bare Ru(0001), reaction Ru(tmm)(CO)3 → C7H5O3Ru* + H* (by C-H scission; Ru(tmm)(CO)3 = tricarbonyl(trimethylenemethane)ruthenium) at a full inhibitor layer of 1-hexyne (bound by BuCCH → C6H9* + ½ H2; 6.3 per nm²), 1.57 nm² cell, gas at 10 Pa by transition-state theory on optB88-vdW//r²SCAN+rVV10 (remark: not checked against measurements; a structure isn't fully relaxed; from a constrained structure, not a true saddle; the final products' energy is unknown; with estimated vibrations) → log10 of the net rate per site in s⁻¹, ignoring competing reactions (150 °C) -88.4, log10 of the net rate per site in s⁻¹, ignoring competing reactions (250 °C) -71.8, log10 of the net rate per site in s⁻¹, ignoring competing reactions (350 °C) -60.4
bare Mo(110), reaction Mo(C6H6)2 → C12H11Mo* + H* (by C-H scission) at a full inhibitor layer of butanethiol (bound by BuSH → C4H9S* + ½ H2; 5.9 per nm²), 1.54 nm² cell, gas at 10 Pa by transition-state theory on optB88-vdW//r²SCAN+rVV10 (remark: not checked against measurements; a structure isn't fully relaxed; from a constrained structure, not a true saddle; the final products' energy is unknown; the inhibitors move aside, over an unknown barrier; with estimated vibrations) → log10 of the net rate per site in s⁻¹, ignoring competing reactions (150 °C) -77.0, log10 of the net rate per site in s⁻¹, ignoring competing reactions (250 °C) -62.4, log10 of the net rate per site in s⁻¹, ignoring competing reactions (350 °C) -52.5